First-principles data

## Nb2Ru [Fmmm]
r2SCAN+D3(BJ)-ATM+SOC results
calculated bandgap: 0.0 eV

## RhPdAs, slab cut parallel to the (100) plane, roughly 8 angstroms thick, using the ordered phase's crystallographic axes, outermost rhodium atoms replaced by cobalt
PBEsol results
calculated bandgap: 0.0 eV

## monoclinic ordered PbS0.5Te0.5 [C2/m], (001) slab, 14.3 Å thick film
HSE06 results
calculated bandgap: 1.0 eV

## tetragonal Mn4FeCo3Al4 [I4mm]
PBEsol results
calculated bandgap: 0.0 eV

## monoclinic Y3CoTe [P2_1/m], (010) slab, 9.7 Å thick film
HSE06 results
calculated bandgap: 0.0 eV

## rhombohedral MgNiO3 [R-3], (0001) slab, 9.0 Å thick film
HSE06 results
calculated bandgap: 3.3 eV

## Cu2SiTe3 [Imm2], (100) surface, 6.3 Å film
vdW-DF3-opt1 results
calculated bandgap: 0.0 eV

## rhombohedral Au6Zn8Ga [R-3], (0001) slab, 10.7 Å thick film
HSE06 results
calculated bandgap: 0.0 eV